DFT (r2SCAN) run on Ca₂PdAuAs₂(101̄0) [P6̄m2, hexagonal], top layer half a plane of Ca, then AuAs finished: work function φ = 2.66 eV
DFT (r2SCAN) run on Y₂CoGa₈(100) [P4/mmm, tetragonal], top layer Y₂CoGa₃, then 5 Ga finished: work function φ = 3.61 eV
DFT (r2SCAN) run on UFe₂Si₂(101) [I4/mmm, tetragonal], top layer half a plane of U, then Fe finished: work function φ = 3.21 eV
DFT (r2SCAN) run on DyAuAl [Pnma], (001) surface, ending in Dy over Au finished: work function φ = 3.33 eV
r2SCAN+rVV10 run on Ca5Al2Bi6 [Pbam], (100) surface, ending in Bi over Ca (out of CaBi2), Al, Ca, Bi, Ca, Bi, 2 Bi (out of CaBi2) and Ca finished: work function φ = 3.59 eV
DFT (r2SCAN) run on SrAu₂Al₂(001) [P4/nmm, tetragonal], top layer half a plane of Sr, then Al finished: work function φ = 2.37 eV
DFT (r2SCAN) run on NiIrCuGa [F-43m], (100) surface, ending in half a plane of CuGa over NiIr finished: work function φ = 4.70 eV
DFT (r2SCAN) run on MgZrZnGa(010) [Pmmm, orthorhombic], top layer ZrZn, then MgGa finished: work function φ = 3.91 eV
DFT (r2SCAN) run on Pr₂AlGe₆(110) [C2/m, monoclinic], top layer Ge, then Pr finished: work function φ = 3.69 eV
DFT (r2SCAN) run on GdCoC(101) [P4₂/mmc, tetragonal], top layer Co, then Gd finished: work function φ = 2.91 eV
DFT (r2SCAN) run on L11 PtAg [R-3m], (0001) surface, ending in Ag over Pt finished: work function φ = 4.71 eV
DFT (r2SCAN) run on LaCu3Ru4O12 [Im-3], (110) surface, ending in half a plane of O over 2 O and O finished: work function φ = 5.88 eV
DFT (r2SCAN) run on Ti₃CrC₂As₂(0001) [P3m1, trigonal], top layer half a plane of As, then Cr finished: work function φ = 5.44 eV
DFT (r2SCAN) run on PdCrTeO₆(100) [P4₂nm, tetragonal], top layer 3 O, then PdCrTe finished: work function φ = 6.62 eV
DFT (r2SCAN) run on Ba₂Pt₃O₈(110) [C2/m, monoclinic], top layer O, then O and Ba finished: work function φ = 4.11 eV
DFT (r2SCAN) run on Ba₂Pd₅In₄(111) [Fmmm, orthorhombic], top layer Pd, then Ba finished: work function φ = 3.14 eV
DFT (r2SCAN) run on Nd3S4 [I-43d], (110) surface, ending in S over Nd finished: work function φ = 3.05 eV
DFT (r2SCAN) run on LaMg11Ag [C2/m], (001) surface, ending in 2 Mg over 2 Mg and LaMg2 finished: work function φ = 3.66 eV
r2SCAN+rVV10 run on TaNi2TeSe [Pnma], (001) surface, ending in TeSe over 2 Ni finished: work function φ = 4.65 eV
DFT (r2SCAN) run on SrPd₂As₂(101) [I4/mmm, tetragonal], top layer As, then Pd finished: work function φ = 4.60 eV
DFT (r2SCAN) run on Y₉In₃N₂(101̄0) [P3̄m1, trigonal], top layer half a plane of YIn, then 2 Y finished: work function φ = 3.32 eV
DFT (r2SCAN) run on Y5Ni2Bi [I4/mcm], (110) surface, ending in Y2Bi2 over 2 Y finished: work function φ = 3.20 eV
DFT (r2SCAN) run on PtGaCrO₆(100) [P4₂nm, tetragonal], top layer 3 O, then PtGaCr finished: work function φ = 6.63 eV
DFT (r2SCAN) run on CaAuP(0001) [P6₃/mmc, hexagonal], top layer half a plane of Ca, then AuP finished: work function φ = 1.73 eV
r2SCAN+rVV10 run on NdBi [Fm-3m], (100) surface, ending in NdBi over NdBi finished: work function φ = 3.97 eV
DFT (r2SCAN) run on Sr₂CaAg₂Al₇(101̄1) [R3̄m, rhombohedral], top layer Ca, then Al finished: work function φ = 2.62 eV
DFT (r2SCAN) run on EuPd₂P₂(101) [I4/mmm, tetragonal], top layer Eu, then Pd finished: work function φ = 1.85 eV
DFT (r2SCAN) run on half-Heusler TaRhSn(331), top layer Ta, then Rh finished: work function φ = 4.20 eV
DFT (r2SCAN) run on Nb₅MoSn₂(101) [P4̄m2, tetragonal], top layer 2 Sn, then 2 Nb finished: work function φ = 4.54 eV
DFT (r2SCAN) run on ZrFe₂Zn₂₀(100) [Fd3̄m, cubic], top layer Zn, then Fe₂Zn (out of Fe₂Zn₂) and Zn finished: work function φ = 4.32 eV
DFT (r2SCAN) run on La₅NiGa₂(110) [Pbam, orthorhombic], top layer half a plane of Ni, then La finished: work function φ = 2.75 eV
DFT (r2SCAN) run on MgPdSi(010) [P2₁/c, monoclinic], top layer MgPdSi, then MgPdSi finished: work function φ = 4.23 eV